Simulation summary

## Ba<sub>3</sub>Ni<sub>2</sub>P<sub>4</sub> in C2/m, #12
r²SCAN results
real relative permittivity (n² − k²) at 633 nm: 4.1
imaginary permittivity ε″ at 633 nm: 7.0

## C14H10ClN3O4 in P-1
HSE06 results
calculated bandgap energy: 2.3 eV

## BiCCa<sub>2</sub>La in P4/mmm, #123
r2SCAN+rVV10 results
electronic density of states at the Fermi level N(E<sub>F</sub>): 0.32 per eV per atom

## BiNaO<sub>2</sub> in C2/c, #15
r²SCAN results
m<sub>e</sub>* (14° from a*): 0.28 m_e
b-axis electron effective mass: 0.41 m_e
electron effective mass m<sub>e</sub>* at 14° from c: 0.85 m_e

## Al<sub>4</sub>Na<sub>14</sub>O<sub>13</sub> in P2<sub>1</sub>/c, #14
r²SCAN results
occupation n_3p per Al atom: 0.8
centre of gravity of the occupied Al 3p states with respect to the top of the valence band: -2.47 eV
occupation n_2p per O atom: 5.3
centre of gravity of the occupied O 2p states with respect to the top of the valence band: -1.39 eV

## Nb<sub>2</sub>PtRh in P4/mmm, #123
r²SCAN results
nearest-neighbour Nb–Nb distance: 2.82 Å
nearest-neighbour Rh–Pt distance: 2.82 Å

## GeTe<sub>5</sub>Tl<sub>2</sub> in P4/mbm, #127
r2SCAN+rVV10 results
nearest-neighbour Ge–Te distance: 2.60 Å
nearest-neighbour Te–Te distance: 2.93 Å
nearest-neighbour Tl–Te distance: 3.40 Å

## TiF3 in Cmmm
r2SCAN+U results
density of states effective mass for electrons: 3.6 m_e
conduction band effective density of states N<sub>c</sub> at 300 K: 1.7e+20 cm^-3
separation between the lowest conduction band and the next one of the same spin: 0.05 eV
effective hole mass: 7.4 m_e
m*<sub>DOS</sub>,h: 7.1 m_e
effective valence band density of states (300 K): 4.8e+20 cm^-3

## Ge<sub>2</sub>Mg<sub>4</sub>PtRh in P-6m2, #187
r²SCAN results
bulk modulus B<sub>0</sub>: 99 GPa

## GaLa<sub>2</sub>Ni<sub>9</sub> in Cmmm, #65
r²SCAN results
shear modulus of elasticity: 58.8 GPa
elastic modulus: 155 GPa
transverse contraction ratio: 0.32
theoretical density: 8.49 g cm⁻³
K: 142 GPa
universal elastic anisotropy index: 0.23

## CuGaRhSe<sub>4</sub> in P4<sub>1</sub>22, #91
r²SCAN results
formation energy per atom: -0.5 eV atom⁻¹

## Na<sub>2</sub>S<sub>6</sub>TiV<sub>2</sub> in C2/m, #12
r²SCAN results
m(Ti): 0.21 Bohr magnetons
m(V): 1.67 Bohr magnetons

## Li<sub>3</sub>Nd<sub>2</sub>SmTe<sub>6</sub> in C2/m, #12
r2SCAN+rVV10 results
electron band mass: 0.38 m_e

## LaNb2Al4 in I4/mmm
r²SCAN results
λ<sub>dip</sub> (reflectance): 610 nm
reflectance at the dip: 47 %

## F<sub>3</sub>FeI in P2<sub>1</sub>/c, #14
r2SCAN+U results
antiferromagnetic ordering temperature: 89 K
mean-field critical temperature: 231 K
Curie-Weiss temperature θ<sub>CW</sub>: -238 K
total magnon bandwidth W<sub>mag</sub>: 24 meV
maximum magnon velocity: 10 km s⁻¹
lowest magnon velocity: 4.1 km s⁻¹

## In<sub>2</sub>YZr in P4/mmm, #123
r²SCAN results
11 component of the elastic stiffness tensor in Voigt notation: 107 GPa
12 component of the elastic stiffness tensor in Voigt notation: 63.6 GPa
13 component of the elastic stiffness tensor in Voigt notation: 62.0 GPa
33 component of the elastic stiffness tensor in Voigt notation: 117 GPa
44 component of the elastic stiffness tensor in Voigt notation: 66.9 GPa
66 component of the elastic stiffness tensor in Voigt notation: 37.3 GPa

## Hf<sub>5</sub>OSn<sub>3</sub> in P6<sub>3</sub>/mcm, #193
r²SCAN results
density of states at the Fermi level with spin-orbit coupling: 0.48 per eV per atom

## FeInLa<sub>2</sub>O<sub>6</sub> in P2<sub>1</sub>/c, #14
r2SCAN+U results
average Bader charge of La: 2.15 e
average Bader charge of Fe: 1.92 e
average Bader charge of In: 1.92 e
average Bader charge of O: -1.36 e

## NiO<sub>6</sub>RhY<sub>2</sub> in C2/m, #12
r2SCAN+U results
energy separation to the next valence band of the same spin: 0.02 eV

## Ir<sub>2</sub>NiTa in P4/mmm, #123
r²SCAN results
μ_0M_s: 0.15 T
DOS spin polarization at E<sub>F</sub>: -32 %

## CLa<sub>2</sub>Sb<sub>2</sub>Y<sub>2</sub> in I4/mmm, #139
r2SCAN+rVV10 results
L*: 65
color coordinate a*: -2
b* coordinate in CIELAB colour space: -4
CIELAB chroma: 4

## RuTaTiW in P4mm, #99
r²SCAN results
average imaginary part of the interband relative permittivity (800–2500 nm): 33

## AsNiRh in Pnma, #62
r²SCAN results
mean atoms-in-molecules (AIM) basin volume for Ni: 10.4 Å3
mean atoms-in-molecules (AIM) basin volume for Rh: 15.1 Å3
mean atoms-in-molecules (AIM) basin volume for As: 13.7 Å3

## Ni<sub>3</sub>O<sub>24</sub>P<sub>6</sub>Sb<sub>2</sub>V in R3, #146
r2SCAN+U results
average Bader charge of Ni: 1.47 e
average Bader charge of V: 2.48 e
average Bader charge of Sb: 2.27 e
average Bader charge of P: 3.88 e
average Bader charge of O: -1.45 e